Calculated properties

La3Te2S (No. 164), (10-10) surface plane, thickness t = 11.2 Å by DFT (r2SCAN) → E_surf 0.99 J m⁻²